First-principles data

A15 trimolybdenum silicide [Pm-3n] / PW91 (remark: doubtful) / density of states within about 0.2 eV of the Fermi energy 0.493 states/eV per atom
titanium scandium nitride Ti2ScN [P63/mmc] / r²SCAN / density of states within about 0.2 eV of the Fermi energy 0.974 states/eV per atom
L12 ZrIr3 [Pm-3m] / PBEsol / density of states within about 0.2 eV of the Fermi energy 0.690 states/eV per atom / Fermi-surface average of v_F 5.218 10⁵ m/s / shear modulus (VRH average) 166.9 GPa / E_VRH 422.2 GPa / c11 446.0 GPa / c12 225.6 GPa
strontium copper silicide SrCu2Si2 [I4/mmm] / LDA / density of states within about 0.2 eV of the Fermi energy 0.315 states/eV per atom
intermetallic TaGa3 [I4/mmm] / PBEsol / density of states within about 0.2 eV of the Fermi energy 0.194 states/eV per atom / in-plane Drude plasma frequency 2.635 eV / ħω_p,c 2.641 eV / orientationally averaged ρλ figure of merit 37.60 10⁻¹⁶ Ω m² / ab-plane ρ × λ 41.51 10⁻¹⁶ Ω m² / ρ × λ parallel to the c axis 31.63 10⁻¹⁶ Ω m²
titanium niobium tantalum nitride Ti2NbTaN4 [Cmmm] / PBE / density of states within about 0.2 eV of the Fermi energy 0.428 states/eV per atom
LaRh2Si2 [I4/mmm], on the lattice of LaCu2Si2 / PBEsol / density of states within about 0.2 eV of the Fermi energy 0.568 states/eV per atom / direction-averaged Drude plasma frequency 4.069 eV / in-plane Drude plasma frequency 3.698 eV / ħω_p,c 4.724 eV / orientationally averaged ρλ figure of merit 13.65 10⁻¹⁶ Ω m² / ab-plane ρ × λ 14.69 10⁻¹⁶ Ω m²
B2 MgLa [Pm-3m], +2% uniaxial strain along [001] / LDA / density of states within about 0.2 eV of the Fermi energy 0.951 states/eV per atom / Fermi-surface average of v_F 3.949 10⁵ m/s / E_strained − E_unstrained 0.766 meV/atom / uniaxial stress (+ tensile, − compressive) 0.456 GPa
SrAl2Ga2 [P-3m1] / PBEsol / density of states within about 0.2 eV of the Fermi energy 0.491 states/eV per atom / direction-averaged Drude plasma frequency 4.883 eV / in-plane Drude plasma frequency 5.184 eV / ħω_p,c 4.219 eV / orientationally averaged ρλ figure of merit 14.18 10⁻¹⁶ Ω m² / ab-plane ρ × λ 12.49 10⁻¹⁶ Ω m²
intermetallic MoPt [Pmma], +0.75% equibiaxial strain in (010) / LDA / density of states within about 0.2 eV of the Fermi energy 0.695 states/eV per atom / Fermi-surface average of v_F 3.966 10⁵ m/s / E_strained − E_unstrained 2.869 meV/atom / ⟨σ_∥⟩ (tension positive) 4.976 GPa
RuCuAl4 [I422] / optB88-vdW / density of states within about 0.2 eV of the Fermi energy 0.517 states/eV per atom
bcc elemental tantalum / r²SCAN / density of states within about 0.2 eV of the Fermi energy 1.227 states/eV per atom / Fermi-surface average of v_F 6.345 10⁵ m/s
Nb2CN [P3m1] / vdW-DF2 / density of states within about 0.2 eV of the Fermi energy 0.796 states/eV per atom / Fermi-surface average of v_F 3.281 10⁵ m/s
germanium / LDA / density of states within about 0.2 eV of the Fermi energy 0.016 states/eV per atom / ΔE relative to the 2H diamond structure -17.05 meV/atom
intermetallic NbRuRhAl [P4mm] / PBEsol / density of states within about 0.2 eV of the Fermi energy 0.638 states/eV per atom / Fermi-surface average of v_F 4.139 10⁵ m/s / shear modulus (VRH average) 93.32 GPa / E_VRH 246.5 GPa / c11 337.7 GPa / c12 152.8 GPa
orthorhombic platinum monosilicide [Pnma] / r²SCAN / density of states within about 0.2 eV of the Fermi energy 0.226 states/eV per atom